- monoclinic C9H4Cl6O4 (No. 4): r²SCAN+rVV10 computed E_gap 3.93 eV
- hexagonal Sn3RhRu2Mg3 (No. 189): r2SCAN computed E_gap 0.00 eV
- orthorhombic Ni4HfSc2Si4 (No. 71): r2SCAN computed E_gap 0.00 eV
- tetragonal MnCu2Br4 (No. 121): HSE06 computed E_gap 2.88 eV